Simulation summary

[r²SCAN molecular dynamics] (2×1)-reconstructed silicon (100) surface with one fluorine atom bonded to each dimer atom, recoil ejection of SiF from the surface, kick 50° from the outward normal at a random open azimuth to the group SiF as a whole, which has 3 Si-Si bonds to the surface and whose Si lies 1.51 Å below the highest atom, 1.18 nm² cell at 0 K, one trajectory after a recoil of 7.925 eV, the departing fragment being the kicked atoms with any ligands that hung on them, less any that have broken away (remark: may be off, as the trajectory didn't conserve energy well): peak binding force on the escaping fragment = 2.73 eV/Å, fragment rise at F_max = 0.86 angstrom
[rev-vdW-DF2] Al(N(CH3)2)(CH3O)/Al-terminated D0₂₃-ZrAl3(110): shortest adsorbate-to-substrate Al–Zr bond distance = 2.67 angstrom, shortest aluminum-aluminum bond from adsorbate to surface = 2.77 angstrom, shortest adsorbate-to-substrate N–Al bond distance = 2.14 angstrom, shortest adsorbate-to-substrate O–Al bond distance = 2.05 angstrom, Al–N bond length in the adsorbate = 1.94 angstrom, C–N bond length in the adsorbate = 1.48 angstrom
[r²SCAN on r²SCAN+rVV10 geometries] non-crystalline GeSe, reaction Ge-Ge + HCl → Ge-Cl + H-Ge of one molecule with one Ge-Ge bond, single Ge–Ge bond (2.6 Å) chosen for a low TS energy, attacked Ge with 3 Se and 1 Ge neighbours, leaving Ge with 2 Se and 1 Ge neighbours at angles of 92° and 93° to the bond (remark: not checked against measurements; a learned potential made the glass): energy of the unreacted molecule adjacent to the bond vs. the isolated molecule and guest-free glass = 0.33 eV
[HSE06] zinc-blende GaAs [F-43m], As on Ga's site next to interstitial H, net spin 0 μB at charge +1 and 1 μB at charge 0, in a metastable form at charge +1 (remark: one charge is never the lowest (negative U); such values missed their lab check): PL FWHM (0 K, electron capture, initial charge +1) = 0.13 eV, luminescence band width at 0 K for capture of a hole by the defect with charge 0 = 0.12 eV
[DD-r²SCAN] GaN, Ge_Ga-V_Ga associate, net magnetization 3 μB (q = +1), 2 μB (q = 0) (remark: the spin is unsure): (+/0) level relative to the valence band maximum = 1.27 eV, (+/0) level's depth below the conduction band minimum = 2.42 eV
[one-shot HSE06 on r²SCAN+rVV10 orbitals and geometries] freestanding (011)-oriented Hf0.5Zr0.5O2 thin film 8 cation layers thick, cut from the ferroelectric orthorhombic Pca2_1 phase, alternating hafnium and zirconium planes, polar direction c, 1 by 2 cell of area 75 Å² in which the positive face gains 3 OH⁻ and the negative face gains 3 H⁺ (remark: not checked against measurements; includes the effect of the field from its faces' net charge; it may have no barrier to the lower form; only metastable): surface excess energy per unit area relative to the parent crystal and gaseous H2O at 0 K, averaged over both sides = 0.928 J/m^2, energy with respect to the bulk monoclinic (P21/c) phase and isolated H2O at 0 K = 337.5 meV per cation
[harmonic transition-state theory on rev-vdW-DF2] splitting of surface-bound HCOOH into surface-bound CHOH and O on the ruthenium (10-15) surface already carrying 1.8 cyclopentadienyl ligands per square nanometer, A = 1.69 nm² (remark: this method missed its lab check on clean surfaces' barriers): log10 k_fwd (s⁻¹) at 200 °C = 4.9, log10 k_fwd (s⁻¹) at 300 °C = 6.3, log10 k_fwd (s⁻¹) at 400 °C = 7.2, log10 of the backward rate constant in site⁻¹ s⁻¹ at 300 °C and unit coverages = -1.9
[DD-RSH-CAM] wurtzite BeO, Ce_Be (remark: a charge may not be stable; not checked against measurements): lowest stable defect charge state = -4 e
[r²SCAN molecular dynamics] amorphous SiO2 with free OH at a surface density of 1.4 groups/nm², one impact of a neutral 50 eV Ar atom, 75° off-normal incidence, trajectory 1.09 Å from O 0.7 Å beneath the top and 0.87 Å from Si 1.7 Å beneath the top, 0 K substrate, depths referenced to the uppermost host atom, positive downward, negative above it (remark: one trajectory, not a mean; a learned potential made the glass): distance from the projectile to the nearest atom at 0.8 fs = 3.39 angstrom, distance from the projectile to the nearest atom at 5 fs = 3.22 angstrom, distance from the projectile to the nearest atom at 9.2 fs = 3.10 angstrom, distance from the projectile to the nearest atom at 13.4 fs = 3.12 angstrom, distance from the projectile to the nearest atom at 17.6 fs = 3.26 angstrom, distance from the projectile to the nearest atom at 21.7 fs = 3.42 angstrom
[rev-vdW-DF2] bilayer of H-WSeTe (Te-W-Se from the bottom) on H-WSeTe (Se-W-Te from the bottom) in AbA BcB stacking, stacking listed bottom to top, anions in uppercase (remark: not checked against measurements; sensitive to the choice of valence shells): interlayer gap Δz between the interfacial atomic planes = 3.560 angstrom
[transition-state theory with Eckart tunneling on PBE0-D3(BJ)//ωB97X-D3(BJ)] gas-phase protolysis MoH2(EtCp)2 + CH3OH → MoH2(CH3O)(EtCp) + EtCpH, EtCpH: 1-ethylcyclopentadiene (remark: the same calculation in ωB97M-V missed its lab check on rates; part of the path wasn't followed, so the barrier may be higher): log₁₀ of the rate coefficient in cm³ molecule⁻¹ s⁻¹ at 100 °C in the high-pressure limit = -36.5, log₁₀ of the rate coefficient in cm³ molecule⁻¹ s⁻¹ at 200 °C in the high-pressure limit = -32.0, log₁₀ of the rate coefficient in cm³ molecule⁻¹ s⁻¹ at 300 °C in the high-pressure limit = -29.1, log₁₀ of the rate coefficient in cm³ molecule⁻¹ s⁻¹ at 400 °C in the high-pressure limit = -26.9
[RPBE//rev-vdW-DF2] SiI3OC(CH3)(CHC(CH3)(O))* → acac* + SiI3* over NiSi(010), Ni/Si termination, axes b < a < c, acac: acetylacetonate (remark: it probably has a faster way to split; may include a sideways shift of the top layer, which this method favours; only an estimate, as no saddle converged; the top lies below the separated reactants or products): transition-state energy relative to the gas-phase reactant = -0.41 eV
[r2SCAN] a CuInP2S6-type monolayer of CuInP2Se6, at -4% biaxial strain, relaxed from a polar start, dipole pointing down (remark: not checked against measurements): unit-cell parameter = 6.189 angstrom, vertical centre-to-centre distance between the highest and lowest atoms = 3.58 angstrom, OOP 2D polarization (positive when pointing up) = 3.52 pC/m, V(top vacuum) − V(bottom vacuum) = 0.397 V, mean in-plane 2D stress, positive for tension = -4.36 N/m
[PBEsol] (111)-oriented BaTiO3/CaTiO3 perovskite superlattice, 1+1 cation planes per period, relaxed, R3 (#146), axes of the pseudocubic cell with a ≤ b ≤ c (remark: the same calculation in PBEsol on the r2SCAN+rVV10 structure missed its lab check): optical dielectric constant along the a axis = 5.87, ε^∞_bb = 5.87, optical permittivity ε∞ along c = 5.87
[HSE06] rutile GeO2 [P42/mnm], As_Ge-Si_Ge associate, most stable geometry for each charge state (remark: not checked against measurements): hydrostatic strain-induced shift in formation energy for charge state q = +1 at ΔV/V = -1.5%, with EF at the valence band maximum = -125 meV, hydrostatic strain-induced shift in formation energy for charge state q = +1 at ΔV/V = +1.5%, with EF at the valence band maximum = 115 meV, ΔE_form (-2% biaxial strain, (001) plane, q = +1, EF at VBM) = -178 meV, ΔE_form (+2% biaxial strain, (001) plane, q = +1, EF at VBM) = 68 meV, change in defect formation energy at -1% strain under uniaxial stress along [100], charge state +1, Fermi level at the VBM = -24 meV, change in defect formation energy at +1% strain under uniaxial stress along [100], charge state +1, Fermi level at the VBM = 11 meV
[rev-vdW-DF2 on r²SCAN+rVV10 geometries] amorphous SiBCN with 8% H (modelled as Si28B24N54C8H10), reaction Si-N + HBr → Si-Br + H-N of one molecule with one Si-N bond, at one 1.77 Å bond picked for a low transition state and for a low product, with the attacked Si bonded to 3 N and 1 C, and the leaving N to 1 H, 1 B and 1 Si at angles of 108° and 146° to the bond (remark: the same calculation in r2SCAN+rVV10 missed its lab check on reaction energies; the glass is a bond-switching model; other bonds change too; this glass's gap and easiest reactions may be those of defects; the molecule splits at another bond first): reaction energy relative to the gas-phase molecule and the pristine glass (negative = exothermic) = -1.19 eV
[rev-vdW-DF2//r²SCAN+rVV10] monolayer-H-terminated 4H-SiC(000-1), one H per surface C atom, after adsorbing 24.4 O per nm², removal of one surface atom as CO2(g), cell area 0.98 nm² (remark: not checked against measurements; a rebuilt layer, which a real surface needn't reach; an upper bound; on the hexagonally stacked one of this polytype's two terraces): ΔE_removal at the most favorable site found, with any ligands drawn from the surface = 4.70 eV
[ωB97M-V//ωB97X-D3(BJ)] gaseous V(NtBu)H3, name: (tert-butylimido)trihydridovanadium (remark: not checked against measurements; unsure, as CCSD(T) disagrees; spin-contaminated; lacks the spin-orbit correction): adiabatic ionisation energy to the rearranged cation = 6.17 eV
[LAK on r²SCAN geometries] non-crystalline Ga-Zn oxide of metal composition Ga:Zn = 1:5, Zn atom (bonded to 3 O; to 4 O without the defect; 1.65 Å from the defect) at an O vacancy (charge 0; the missing O was bonded to 1 Ga and 2 Zn; nearest metals Zn at 1.6 Å, Zn at 1.6 Å, Ga at 1.6 Å, Zn at 3.2 Å and Zn at 3.4 Å) (remark: such values missed their lab check; a learned potential made the glass): nuclear quadrupole coupling constant C_Q of ⁶⁷Zn = 40.1 MHz
[HSE06] diamond (C), Ge_C-O_C associate, charge -1, spin 1/2, about C1 symmetry, nucleus: Ge with 1 O at 1.71 Å and 4 C at 1.81 to 2.24 Å, part of the defect, 2.57 Å from the atom with the most spin: CQ(⁷³Ge) = -38.8 MHz, ηQ = 0.83, spin density integrated over the atom's Voronoi cell = 0.004 electrons, local s-channel spin population (PAW-sphere projection) = -0.002 electrons, atomic p spin population ρp (PAW sphere) = -0.004 electrons, d-orbital spin population in the atom's PAW sphere = 0.003 electrons
[binary-encounter-Bethe (BEB) theory on Hartree-Fock orbitals with an ωB97M-V threshold] gaseous SnCl3I, name: trichloroiodotin (remark: this method missed its lab check): peak electron-impact total ionization cross section (TICS) = 17.0 Å²
[r2SCAN] a-InGaZnO4 (cooling rate 270 K/ps), O atom (neighbours Ga at 1.82 Å (which has 4 O), In at 2.12 Å (4 O), In at 2.18 Å (6 O), In at 2.47 Å (5 O); 3.09 Å from the defect) at an O vacancy holding one H (charge 0; as H on metal; the missing O was bonded to 2 In, 1 Ga and 1 Zn; nearest metals In at 2.1 Å, Zn at 2.2 Å, In at 2.3 Å, Ga at 3.2 Å and Ga at 3.4 Å) (remark: not checked against measurements; a learned potential made the glass; it may ionize in a larger cell; this form is never the stable one in HSE06): ¹⁷O a_iso = -83.0 MHz, ¹⁷O hyperfine principal value (smallest in magnitude) = -74.0 MHz, intermediate-magnitude ¹⁷O A-tensor principal component = -74.0 MHz, principal ¹⁷O HFCC (largest in magnitude) = -100 MHz
[PBE0-D3(BJ) on r²SCAN+rVV10 geometries] SiOCN (amorphous, 11 at% H, model formula Si40O40N18C10H14), reaction Si-C + HCl → Si-Cl + H-C of one molecule with one Si-C bond, average of 3 typical bonds (remark: the same calculation in r2SCAN+rVV10 missed its lab check on reaction energies; the glass is a bond-switching model; many such bonds gave no path): reaction energy relative to the gas-phase molecule and the pristine glass (negative = exothermic) = -0.27 eV
[HSE06 on r²SCAN geometries] crystalline BAs (F-43m) containing 6.25 Te_As impurities per hundred As sites (2.3×10²¹ cm⁻³), non-SOC calculation, ordered array of neutral impurities, host at its undoped r2SCAN lattice constants (remark: this method missed its lab check): optical effective mass for the same electron doping modeled by a rigid Fermi-level shift in the undoped host = 0.392 mₑ, unscreened ħω_p (undoped host, rigid bands, same electron concentration) = 2.83 eV